{"compound": "a-Si3N4 with 4.3 NH2/nm² and 4.3 NH/nm²", "system": "HfCl4 adsorbed on a full inhibitor layer of benzenethiol (bound by PhSH + NH2* → C6H5S* + NH3; 3.4 per nm²), less one molecule per cell,, slab cell with a surface area of 1.16 nm²", "method": "transition-state theory on optB88-vdW//r2SCAN+rVV10", "remark": "not checked against measurements; one patch of a glass that a learned potential made; the slab has a lower form; with estimated vibrations", "Arrhenius E_des for intact molecular desorption at 250 °C [eV]": 1.36, "decadic logarithm of the molecular desorption rate constant in s⁻¹ at 150 °C": 2.3, "decadic logarithm of the molecular desorption rate constant in s⁻¹ at 250 °C": 5.5, "decadic logarithm of the molecular desorption rate constant in s⁻¹ at 350 °C": 7.6}
{"compound": "Ir adatom on free-standing graphene with a divacancy having 4 edge C atoms substituted by O", "method": "rev-vdW-DF2 on r2SCAN+rVV10 geometries", "remark": "not checked against measurements; a trap on the path costs more to leave", "ΔE‡ for passage through the sheet, relative to the landing site [eV]": 0.85}
{"compound": "C in place of Si at the WSi2(110) (tetragonal) / TiN(111) (Ti-terminated) coincidence interface", "system": "Γ = 1/0.71 atoms/nm², 4:9 interface supercell, twisted by 0.2°, TiN lattice strained 1.2% and 0.4%", "method": "DFT-PBEsol", "remark": "the same calculation in r2SCAN missed its lab check; an idealized interface, with no sites tried inside the TiN; the conductor would break within itself first", "solute-induced change in the work of separation per solute atom in the Rice-Wang model, solute on the WSi2 side after fracture (negative = embrittling) [eV]": 0.19}
{"compound": "BH2OH adsorbed on the Mo(110) surface", "method": "rev-vdW-DF2", "remark": "this method missed its lab check", "adsorption energy E_ads (negative = bound) [eV]": -2.17, "E_form (ref. BH3(g), H2O(g), H2(g)) [eV]": -3.61}
{"compound": "bulk InAs (F-43m) in which 1.56% of the arsenic sites are occupied by germanium (impurity density 2.8×10²⁰ cm⁻³)", "system": "periodic doping, neutral charge state, lattice vectors held at pristine r2SCAN+rVV10 values, SOC off", "method": "TASK on r2SCAN geometries", "remark": "the same calculation in HSE06 missed its lab check", "upward shift of the absorption onset energy [eV]": 0.196, "optical effective mass of the valence-band holes [m_e]": 0.479, "unscreened free-carrier plasma energy [eV]": 0.894}
{"compound": "monoclinic HfO2(010) sandwiched between TiN(001) electrodes", "system": "O atom (bonded to 3 Hf at 2.04 to 2.13 Å; 2.6 Å from the defect's centre; 4.3 Å into the monoclinic HfO2(010) from the electrode's outer plane) at F on O's site (2.1 Å into the monoclinic HfO2(010) from the electrode's outer plane) in a stack", "method": "r2SCAN ΔSCF", "remark": "atoms' shifts narrowly missed their lab check; one small model of the interface; the stack has a lower, rebuilt form; includes a wider rearrangement of the stack; atoms move off their sites; the shift's zero is unsure by a few tenths of an eV", "O 1s core-level binding-energy shift ΔEB from the mean peak position 3 to 5.5 Å from the metal in monoclinic HfO2(010) with the defect absent [eV]": 0.19}
{"compound": "hydroxylated (0001) surface of α-Al2O3 with a bridging OH density of 15.3 nm⁻²", "system": "etch step *Al + *OH + HF(g) + NH3(g) → *Al-F + H2O(g) + NH3(g) (HF turning OH into H2O, with NH3 as the proton's relay), A = 1.37 nm² per surface cell", "method": "rev-vdW-DF2//r2SCAN+rVV10", "remark": "not checked against measurements; a better way to the gas may need less; a surface atom is also pulled from its site", "co-desorption energy of the two gaseous products [eV]": 1.44}
{"compound": "dissociation of adsorbed NH2 into adsorbed NH and H on Cu(111)", "method": "harmonic transition-state theory on RPBE//rev-vdW-DF2", "lg(k_fwd/s⁻¹) at 200 °C": -1.9, "lg(k_fwd/s⁻¹) at 300 °C": 0.7, "lg(k_fwd/s⁻¹) at 400 °C": 2.6, "lg(k_rev/s⁻¹) at 300 °C, site-normalised, unit coverages": 4.5}
{"compound": "reaction Al(C2H5)3* → Al(C2H5)2* + C2H5* on Al/Ni-terminated NiAl(110) precovered with 6.4 Cl per nm²", "system": "lateral cell area: 0.94 nm²", "method": "RPBE//rev-vdW-DF2", "remark": "the layer rearranges into a higher form than its reference, and a lower one may exist; the search may have missed a lower arrangement of the layer; it binds differently on the clean surface", "ΔΔE_TS (covered − clean, each vs. gas phase) [eV]": 1.04}
{"compound": "two-atom system of uncharged Na and Bi in free space", "system": "CM-frame energies, classical scattering off the repulsive wall of the lowest electronic state found", "method": "scalar-relativistic PBE0", "remark": "not checked against measurements", "transport cross-section σtr at E = 100 eV [Å²]": 4.00, "transport cross-section σtr at E = 300 eV [Å²]": 2.43, "transport cross-section σtr at E = 1000 eV [Å²]": 1.24, "transport cross-section σtr at E = 3000 eV [Å²]": 0.611}
{"compound": "amorphous In-Ga oxide (In:Ga = 1:1)", "system": "O atom (neighbours Ga at 1.80 Å (which has 4 O), In at 2.14 Å (6 O), In at 2.22 Å (6 O)), defect-free, quenched sample 4, 1 eV broadening, energy scale calibrated to ZnO's measured peak", "method": "LAK with a full core hole on r2SCAN geometries", "remark": "not checked against measurements; a learned potential made the glass", "σ_peak (O K-edge absorption, 1st of 4 peaks) [Mb]": 1.00, "maximum cross-section σ_max of O K-edge absorption peak 2 of 4 [Mb]": 0.77, "maximum cross-section of the 3rd of 4 peaks in the O K-edge absorption spectrum [Mb]": 0.65, "σ_abs at the 4th of 4 O K-edge maxima [Mb]": 0.42}
{"compound": "α-AlF3(01-12) with one added AlF3 unit", "system": "added Al atom (originally bonded to 5 F) carrying 1 CH3 (the surface has 1 F fewer), 1.92 nm² cell", "method": "r2SCAN+rVV10", "atoms-in-molecules (AIM) Bader charge of Al [e]": 2.55, "total ligand charge by Bader partitioning [e]": -0.73, "outward displacement of the Al atom [Å]": 0.08, "minimum Al-surface bond length [Å]": 1.86, "residual coordination number of the Al atom to the surface": 4}